With r2SCAN meta-GGA, we obtain for the Lu-Co-Sn compound Lu₄CoSn₈ [#25] (-0.5% (001) biaxial strain) a longest distance from Sn to its first shell of neighbours of 3.731 Å and a strain normal to the (001) plane of 0.580 %. With DFT (PBE), we obtain for the Mn-Hg-Sn compound Mn₂HgSn [#47] a longest distance from Sn to its first shell of neighbours of 3.118 Å. With DFT (PBE), we obtain for SnSi₂CGe₂ [#44] (+1.2% (100) biaxial strain) a longest distance from Sn to its first shell of neighbours of 2.309 Å and a strain normal to the (100) plane of -0.499 %. Calculations on SnGeN₂ [#46] (+1% (001) biaxial strain) with DFT (PBEsol) yield a longest distance from Sn to its first shell of neighbours of 2.261 Å and a strain normal to the (001) plane of -0.447 %. Calculations on SnF₂Br₂ [#65] (+2.4% (010) biaxial strain) with r²SCAN+D3(BJ) yield a longest distance from Sn to its first shell of neighbours of 2.139 Å and a strain normal to the (010) plane of -0.641 %. Calculations on MgSnH3 [Cmcm] with DFT (PBEsol) yield a longest distance from Sn to its first shell of neighbours of 2.508 Å. With DFT (PBE), we obtain for silver indium tin antimonide (Ag₄In₂SnSb) [#25] (1.5 GPa) a longest distance from Sn to its first shell of neighbours of 3.326 Å and a change in volume of -2.489 %. Calculations on the Ag-Cu-Sn compound Ag₂CuSn [#25] with DFT (PBEsol) yield a longest distance from Sn to its first shell of neighbours of 2.975 Å. With DFT (PBEsol), we obtain for SnGe₂O₆ [#15] (+1% (001) biaxial strain) a longest distance from Sn to its first shell of neighbours of 2.160 Å and a strain normal to the (001) plane of -0.515 %. With PBE+D3(BJ), we obtain for SnSTe [#11] (+1% (010) biaxial strain) a longest distance from Sn to its first shell of neighbours of 2.982 Å and a strain normal to the (010) plane of -0.857 %. With DFT (PBEsol), we obtain for Sn₂Ge₃Si₃ [#8] (+2.4% [100] uniaxial strain) a longest distance from Sn to its first shell of neighbours of 2.798 Å and a mean transverse strain of -0.438 %. Calculations on Sn₃GeSi₂N₈ [#6] (+0.75% (001) biaxial strain) with DFT (PBE) yield a longest distance from Sn to its first shell of neighbours of 2.095 Å and a strain normal to the (001) plane of -0.610 %. With DFT (PBE), we obtain for strontium hafnium tin oxide (Sr₂HfSnO₆) [#12] (1.5 GPa) a longest distance from Sn to its first shell of neighbours of 2.084 Å and a change in volume of -0.977 %. Calculations on Au4In3Sn [Pmm2] (+3% biaxial strain in the (010) plane) with DFT (PBE) yield a longest distance from Sn to its first shell of neighbours of 3.297 Å. Calculations on Sn₃GeO₈ [#12] (-3% [100] uniaxial strain) with DFT (PBE) yield a longest distance from Sn to its first shell of neighbours of 2.110 Å and a mean transverse strain of 1.014 %. With DFT (PBEsol), we obtain for Ag3Cu3Sn2 [Pm] (+1.6% uniaxial strain along [001]) a longest distance from Sn to its first shell of neighbours of 3.074 Å and a mean transverse strain of -0.607 %. With DFT (PBEsol), we obtain for Si₂GeSn [#25] (+2% [001] uniaxial strain) a longest distance from Sn to its first shell of neighbours of 2.606 Å and a mean transverse strain of -0.577 %. With r2SCAN meta-GGA, we obtain for SnSi₇C₈ [#8] (6 GPa) a longest distance from Sn to its first shell of neighbours of 2.115 Å and a change in volume of -2.646 %. Calculations on SnSi₃O₈ [#12] (-1% (010) biaxial strain) with r2SCAN meta-GGA yield a longest distance from Sn to its first shell of neighbours of 2.016 Å and a strain normal to the (010) plane of 0.596 %. With rVV10, we obtain for Sn2AsBr [Amm2] a longest distance from Sn to its first shell of neighbours of 3.197 Å. Calculations on Sn₂Ge₂Se₃Te [#6] (-0.8% [010] uniaxial strain) with rev-vdW-DF2 yield a longest distance from Sn to its first shell of neighbours of 3.496 Å and a mean transverse strain of 0.228 %. With rev-vdW-DF2, we obtain for lead tin oxide (PbSnO₂) [#28] (+2% (001) biaxial strain) a longest distance from Sn to its first shell of neighbours of 2.452 Å and a strain normal to the (001) plane of -0.789 %. With DFT (PBE), we obtain for SnGeO4 [Cmmm] a longest distance from Sn to its first shell of neighbours of 2.107 Å. With DFT (PBE), we obtain for lead titanium tin oxide (Pb₂TiSnO₆) [#25] a longest distance from Sn to its first shell of neighbours of 2.247 Å.